Calculated properties

OH-terminated α-cristobalite SiO2(101) bearing 4.9 single Si–OH groups per square nanometer, C atom (in C4H13MoN2; bonded to 3 H and N; 1.8 Å above the adsorbate-free surface's top heavy atom; one of 2 alike) of the adsorbed product of the step O-Mo(NMe2)3* → O-MoH(NMe2)2* + MeN=CH2 (earlier: Mo(NMe2)4 binds at O-H and loses NMe2 as HNMe2), surface coverage 0.61 nm⁻² / r2SCAN ΔSCF on r2SCAN+rVV10 geometries (remark: its lab check passed, but had no case like this; not fully relaxed in its magnetic state; the product may have lower forms) / core-level C 1s binding energy (from the vacuum level of the adsorbate-free surface, calibrated to one measured line): 290.80 eV